Computed values

[r²SCAN+rVV10] H2O2 on amorphous Si3N4 (4.3 NH2 and 4.3 NH per nm²), molecular adsorption, coverage 0.86 nm⁻² (remark: one small patch, and a learned potential made the glass; the surface is metastable, as it has a lower form): min. d(H···N), H-bond with the adsorbed molecule's O-H as the donor = 1.73 Å, largest adsorption-induced change in O-H bond length = 0.040 Å, largest O-O bond length change upon adsorption = 0.004 Å
[r2SCAN] amorphous InGaZnO4 (cooled at 270 K/ps), O atom (bonded to 1 Ga and 2 Zn; 3.12 Å from the defect) at interstitial H (charge -1; as H on metal; nearest metals Ga at 1.8 Å, Zn at 1.8 Å, Zn at 2.0 Å, Ga at 2.7 Å and In at 3.5 Å) (remark: such values missed their lab check; a learned potential made the glass; usually not the lowest form at this charge): C_Q(¹⁷O) = 5.41 MHz, EFG asymmetry parameter η = 0.46
[rev-vdW-DF2//r²SCAN+rVV10] clean (110) surface of molybdenum, reaction [C5H13O2Si]* + Ru(tmm)(CO)3 → [C5H13O2Si]Ru(tmm)(CO)2* + CO (Ru(tmm)(CO)3 = tricarbonyl(trimethylenemethane)ruthenium) at a full inhibitor layer of trimethoxy(propyl)silane (bound by Si(nPr)(OMe)3 → SiC5H13O2* + CH2O* + ½ H2; 2.0 per nm²), A = 1.54 nm² per cell (remark: not checked against measurements; from a constrained structure, not a true saddle): apparent activation energy relative to the separated reactants = 1.62 eV, activation barrier from the adsorbed state = 2.21 eV
[LAK on r²SCAN geometries] amorphous In-Ga-Zn oxide (In:Ga:Zn = 4:2:3), In atom (with a share of the trapped electrons; neighbours O at 2.11, 2.15, 2.27 and 2.45 Å; nearest metal Ga at 2.71 Å; 1.77 Å from the defect) at an O vacancy holding one H (charge -1; as H on metal; the missing O was bonded to 1 In, 1 Ga and 1 Zn; nearest metals Ga at 1.4 Å, In at 1.8 Å, Zn at 2.2 Å, In at 3.2 Å and Zn at 3.3 Å) (remark: such values missed their lab check, which had only other elements; a learned potential made the glass; it may ionize in a larger cell; metals trap two of the electrons, and in HSE06 such forms are almost never as stable as charge +1): ¹¹⁵In NQCC (C_Q) = -401 MHz, EFG asymmetry parameter η = 0.20
[r²SCAN+rVV10//rev-vdW-DF2] H2O/CoSi2(110) with mixed Co/Si termination (remark: the same calculation in rev-vdW-DF2 missed its lab check on binding energies): adsorption Gibbs free energy ΔG_ads(T, p) at T = 200 °C and p = 10 Pa, harmonic approximation = 0.42 eV, adsorption Gibbs free energy ΔG_ads(T, p) at T = 300 °C and p = 10 Pa, harmonic approximation = 0.62 eV, adsorption Gibbs free energy ΔG_ads(T, p) at T = 400 °C and p = 10 Pa, harmonic approximation = 0.83 eV
[ωB97M-V//ωB97X-D3(BJ)] the gas-phase dissociative electron attachment e⁻ + RhMeCl → RhMe + Cl⁻ (remark: not checked against measurements; a ground state's spin is unsure): 0 K thermochemical limit for the reaction = -0.24 eV
[r²SCAN+rVV10] SiH(NMe2)3 adsorbed on bare θ-TaN(0001), ending in Ta, molecular adsorption, coverage 1.12 nm⁻² (remark: the surface is metastable, as it has a lower form; at best metastable, as a reacted form is lower in r2SCAN+rVV10): surface distortion energy = 0.32 eV, ΔE_def of the adsorbate = 3.32 eV, adsorbate-surface interaction energy relative to the deformed fragments = -6.07 eV, nonlocal dispersion contribution to the adsorption energy = -1.17 eV
[RPBE-D3//r²SCAN+rVV10] AlCl3 adsorbed on fluorinated wurtzite ZnO(10-10), with 11.9 F per nm², coverage 0.75 per nm², reacted: split into AlCl2 (on F and O) and Cl (on Zn), 1 Al-Cl bond opened (remark: not checked against measurements; counts from the monomer, though the vapour can be largely dimers; the surface is metastable, as it has a lower form; other products may be lower): reactive adsorption energy from the gas (negative if exothermic) = -1.92 eV
[ωB97M(2)//PBE0-D3(BJ)] gas-phase reaction BiHCl2 → BiCl2 + H (remark: not checked against measurements): bond dissociation enthalpy (BDE) at 298 K = 222.1 kJ mol⁻¹
[r2SCAN] a-In–Ga–Zn–O with cation ratio In:Ga:Zn = 2:2:1, O atom (bonded to 3 In; 2.62 Å from the defect) at interstitial H (charge -1; as H on metal; nearest metals In at 2.0 Å, Ga at 2.1 Å, In at 2.2 Å, Ga at 2.6 Å and Ga at 3.0 Å) (remark: not checked against measurements; a learned potential made the glass; usually not the lowest form at this charge; without the cell's charged background, about 0.2 eV higher per unit of positive charge; with the core hole its sign may differ): initial-state O 1s core-level binding energy shift relative to the O average in the defect-free film = -0.78 eV, change in the atom's initial-state O 1s binding energy on introducing the defect = -0.24 eV
[ωB97M-V//r²SCAN+rVV10] 5-coordinate surface site on α-AlF3(01-12), reaction Al(hfac)2* + F* → Al vacancy + AlF(hfac)2(g) at a top Al atom (originally bonded to 5 F), surface area of 1.92 nm² per cell (remark: not checked against measurements; a state may be metastable): desorption energy of the etching product = 4.75 eV
[PBEsol ΔSCF on r²SCAN+rVV10 geometries] (2×2) phase of fcc-site O on Ir(111) at 1/4 ML coverage, surface Ir atom (bonded to 9 Ir, and to N of the adsorbate; 1.3 Å below the adsorbate-free surface's top heavy atom) beside intact adsorbed pyrrole, θ = 0.98 nm⁻² (remark: its lab check passed, but had no case like this; a bond of the surface opens): iridium 4f7/2 electron binding energy below the Fermi level after calibration against a single experimental peak = 60.83 eV, ΔE_B(Ir 4f7/2) relative to the substrate line = 0.02 eV